Calculated properties

Formula & Space group & Case & Method & Total magnetic moment per atom [μB/atom] \\
\hline
CsAuMnTe2 & Cmme & spins up-up-down & DFT (PBEsol) & 0.33 \\